Compound	Symmetry	Method	net magnetization [μB per atom]
HfSiO4	I41/amd	r2SCAN	0.00
Na3Sn	Fm-3m	r2SCAN	0.00
LiBiSnI6	P312	r²SCAN+rVV10	0.00
Na3Au3Bi2	R-3m	r²SCAN+rVV10	0.00
NaZnNb3O9	Cc	PBE0	0.00
K4HgAs2	R-3m	r2SCAN	0.00
KCuS	P21/m	HSE06	0.00
Ag2WO4	P1	r2SCAN	0.00
KSbBr4	C2/c	r²SCAN+rVV10	0.00
CaZr2N3	Immm	r2SCAN	0.00
LiCd2BrCl4	Cm	r²SCAN+D4	0.00
Ta3ReTc2	P-3m1	r2SCAN	0.00
ScZr3Cd4	Im-3m	r2SCAN	0.11
SbSI	Pnma	HSE06+D3	0.00
LiMgF3	P21/c	PBEsol	0.00
Sb2SeI	P-3m1	rev-vdW-DF2	0.00
NaSrCoH6	F-43m	r2SCAN	0.00
Th7In9	Amm2	PBE	0.00
NaTl2F3	I4/mmm	r²SCAN+rVV10	0.00
LiGaSi2O6	C2/c	r2SCAN	0.00
Li2SrHg2	I4/mmm	PBEsol	0.00
LiSr2AgH6	Fm-3m	r²SCAN+rVV10	0.00
Fr2PoO3	P-1	r2SCAN	0.00
Ta2BS2	P-3m1	PBE	0.00
Rh2MoO6	P42/mnm	r2SCAN	0.00
NaW2N2F7	Cm	r2SCAN	0.00
alpha-Na3PO4	P-421c	r2SCAN	0.00
CsPt3Pb3	R-3m	r2SCAN	0.00
KBF4	Cmcm	r²SCAN+rVV10	0.00
BaHfCl6	R-3	r2SCAN	0.00
La2NCl3	Ibam	r2SCAN	0.00
Pd2In3	P-3m1	PBEsol	0.00